Computed values

WSi$_{2}$, ledge along [1$\bar{1}$1] on the (110)-oriented surface, single-layer step on vicinal C11b (4 3 $\bar{1}$), unreconstructed, L$_{terrace}$ = 13.7 Å, PBEsol third-lowest-energy termination at midpoint chemical potentials, least-coordinated W with CN 5, deficit of 1 Si atom per step period relative to stoichiometry by LDA on rescaled PBEsol geometries (remark: such dipoles came out smaller than the few measured ones) → electric dipole moment of one repeat length of step (positive for work function change ΔΦ < 0) 0.333 D
amorphous InGaZnO4, Ga atom (bonded to 6 O; 3.54 Å from the defect) at an O vacancy with one H 2.6 Å away (charge -1; as H on metal; the missing O was bonded to 1 In, 1 Ga and 1 Zn; the metals nearest to the vacant site are In at 1.5 Å, Ga at 1.6 Å, Ga at 2.6 Å, Ga at 3.5 Å and Ga at 3.6 Å) by r2SCAN meta-GGA (remark: not checked against measurements; a learned potential made the glass; the structure isn't a minimum in HSE06; metals trap two of the electrons, and in HSE06 such forms are almost never as stable as charge +1; without the cell's charged background, about 0.2 eV higher per unit of positive charge; with the core hole its sign may differ) → initial-state Ga 1s core-level binding energy shift relative to the Ga average in the defect-free film -0.45 eV, defect-induced initial-state shift in the Ga 1s binding energy of the same atom 0.00 eV